Calculated properties

r2SCAN run on KTaSi3O9 (space group P-6c2) finished: K-site Vzz = 1.90 ×10²¹ V/m², η of the EFG at K = 0.00, abs(CQ) for K = 2.77 MHz, highest pure quadrupole resonance frequency of potassium = 1.39 MHz, Ta-site Vzz = -5.25 ×10²¹ V/m², η of the EFG at Ta = 0.00
r2SCAN run on LaPd₄Se₂ (space group #136) finished: R at λ = 450 nm = 42 %, R at λ = 550 nm = 48 %, R at λ = 633 nm = 52 %, R at λ = 650 nm = 53 %